r²SCAN gives the Sc-Mg-Pd compound Sc2MgPd5 [Pbam] an Im ε_inter at ħω = 0.5 eV of 40, an Im ε_inter at ħω = 0.75 eV of 36, an Im ε_inter at ħω = 1 eV of 41, an Im ε_inter at ħω = 1.25 eV of 36, an Im ε_inter at ħω = 1.5 eV of 31 and an Im ε_inter at ħω = 2 eV of 30.
r²SCAN+rVV10 predicts that the magnesium indium telluride Mg3InTe4 [I-42m] has an Im ε_inter at ħω = 3 eV of 4.8 and an Im ε_inter at ħω = 5 eV of 15.
r²SCAN gives CoP2 [Pnnm] an Im ε_inter at ħω = 3 eV of 16 and an Im ε_inter at ħω = 5 eV of 14.
r²SCAN gives the calcium aluminum silicide Ca3Al4Si6 [P-3m1] an Im ε_inter at ħω = 0.5 eV of 4.3, an Im ε_inter at ħω = 0.75 eV of 4.8, an Im ε_inter at ħω = 1 eV of 8.1, an Im ε_inter at ħω = 1.25 eV of 6.3, an Im ε_inter at ħω = 1.5 eV of 6.8 and an Im ε_inter at ħω = 2 eV of 11.
r²SCAN predicts that Sm2Cu2In [P4/mbm] has an Im ε_inter at ħω = 3 eV of 13 and an Im ε_inter at ħω = 5 eV of 6.0.
r²SCAN predicts that the La-Y-Ga compound La4YGa5 [P4/mmm] has an Im ε_inter at ħω = 3 eV of 10 and an Im ε_inter at ħω = 5 eV of 5.8.
r²SCAN predicts that the La-Cu-Al compound La2Cu3Al [P6_3/mmc] has an Im ε_inter at ħω = 3 eV of 9.4 and an Im ε_inter at ħω = 5 eV of 7.4.
r²SCAN predicts that the Ca-La-Cu-Zn compound CaLaCuZn [F-43m] has an Im ε_inter at ħω = 3 eV of 5.9 and an Im ε_inter at ħω = 5 eV of 6.5.
r²SCAN+rVV10 predicts that CaY5Sb6 [C2/m] has an Im ε_inter at ħω = 3 eV of 9.2 and an Im ε_inter at ħω = 5 eV of 9.5.
r²SCAN predicts that the Th-Au compound Th3Au4 [R-3] has an Im ε_inter at ħω = 3 eV of 7.5 and an Im ε_inter at ħω = 5 eV of 7.7.
r²SCAN predicts that AsSbTi2Zr2 [I4mm] has an Im ε_inter at ħω = 3 eV of 11 and an Im ε_inter at ħω = 5 eV of 9.8.
r²SCAN gives SrAl8 [I4/mmm] an Im ε_inter at ħω = 3 eV of 12 and an Im ε_inter at ħω = 5 eV of 2.2.